amorphous SiO2 with 4.1 OH/nm², band of the bend of OH bonded to Hf and Si (one mode per cell) at the reacting site before the step O-H* + O-HfCl3* → (O)2HfCl2* + HCl (earlier: HfCl4 binds at O-H and loses Cl as HCl), in-plane cell area of 1.5 nm²
functional: GGA-PBEsol
remark: such values missed their lab check in r2SCAN+rVV10; one small patch, and a learned potential made the glass
harmonic vibrational wavenumber ν̃: 1156 cm⁻¹

Si(001)-2×1 with all other surface sites capped by H, band of the antisymmetric deformation of SnH3 bonded to Ge (2 modes per cell) at the reacting site after the step SnH4(g) → SnH3* + H* (at the two atoms of one dimer (bare Ge and bare Ge)), in-plane cell area of 2.4 nm²
functional: GGA-PBEsol
remark: the product may have lower forms
harmonic vibrational frequency (intensity-weighted average): 685 cm⁻¹